First-principles data

Calculations on CuAu-ordered Ga2AsP with PBEsol+D3 yield a Hill shear modulus of 45.84 GPa, an isotropic Young's modulus in the Voigt–Reuss–Hill (VRH) scheme of 115.9 GPa, an energy of mixing ΔE_mix (reference states: GaAs and GaP, both in space group F-43m) of 6.585 meV atom⁻¹, a Poisson's ratio ν_H in the Hill approximation of 0.264, a polycrystalline longitudinal sound velocity of 5.484 km s⁻¹ and a polycrystalline transverse sound velocity of 3.105 km s⁻¹.
With MACE-MPA-0+D3(BJ) (machine-learned potential), we obtain for ZrSiN2O (space group No. 9) a Hill shear modulus of 37.53 GPa, an isotropic Young's modulus in the Voigt–Reuss–Hill (VRH) scheme of 101.9 GPa, a max. Γ phonon freq. (computed cell) of 861.0 cm-1, a Poisson's ratio ν_H in the Hill approximation of 0.357, a polycrystalline longitudinal sound velocity of 6.917 km s⁻¹ and a polycrystalline transverse sound velocity of 3.258 km s⁻¹.
With PET-OMAD-S (machine-learned potential), we obtain for Al3As2Sb (space group Imm2) a Hill shear modulus of 34.03 GPa and an isotropic Young's modulus in the Voigt–Reuss–Hill (VRH) scheme of 86.00 GPa.
Calculations on Na3Sc3Ag6AsP5 (space group P3) with PET-MAD-S 1.6 (machine-learned potential) yield a Hill shear modulus of 35.57 GPa, an isotropic Young's modulus in the Voigt–Reuss–Hill (VRH) scheme of 90.74 GPa, a max. Γ phonon freq. (computed cell) of 292.1 cm-1, an energy of mixing ΔE_mix (reference states: NaScAg2As2 and NaScAg2P2, both in space group P-62m) of 2.501 meV atom⁻¹, a Poisson's ratio ν_H in the Hill approximation of 0.276 and a polycrystalline longitudinal sound velocity of 4.618 km s⁻¹.
With MACE-MPA-0 (machine-learned potential), we obtain for Y2TaNbO8 (space group No. 2) a Hill shear modulus of 81.43 GPa, an isotropic Young's modulus in the Voigt–Reuss–Hill (VRH) scheme of 211.3 GPa, a max. Γ phonon freq. (computed cell) of 788.6 cm-1, a Poisson's ratio ν_H in the Hill approximation of 0.297, a polycrystalline longitudinal sound velocity of 6.904 km s⁻¹ and a polycrystalline transverse sound velocity of 3.709 km s⁻¹.
Calculations on In2AlN2As (space group Cm) with SevenNet-0+D3(BJ) (machine-learned potential) yield a Hill shear modulus of 23.42 GPa, an isotropic Young's modulus in the Voigt–Reuss–Hill (VRH) scheme of 64.34 GPa, a max. Γ phonon freq. (computed cell) of 581.9 cm-1, a Poisson's ratio ν_H in the Hill approximation of 0.374, an empirically estimated Vickers hardness of 3.536 GPa and a polycrystalline longitudinal sound velocity of 4.531 km s⁻¹.
With rigid-ion Morse (force field), we obtain for MgZn3O4 (space group No. 215) a Hill shear modulus of 35.83 GPa, an isotropic Young's modulus in the Voigt–Reuss–Hill (VRH) scheme of 99.23 GPa and an energy of mixing ΔE_mix (reference states: ZnO and MgO, both in space group F-43m) of -0.14 meV atom⁻¹.
With DFT-LDA, we obtain for SbBr3 (space group No. 12) a Hill shear modulus of 7.54 GPa and an isotropic Young's modulus in the Voigt–Reuss–Hill (VRH) scheme of 19.73 GPa.